Simulation summary

Task: estimate the DFT-r2SCAN result for ordered Mg₀.₇₅Zn₀.₂₅O (Cm).
Answer: temperature coefficient of the valence band edge at 300 K (fixed lattice) 0.31 meV/K, fixed-lattice zero-point renormalisation of the valence band edge 282 meV and valence band edge shift at 300 K (fixed lattice) 337 meV

Task: estimate the DFT-r2SCAN result for Ca5TiN4F2 (Amm2).
Answer: static εr 11.7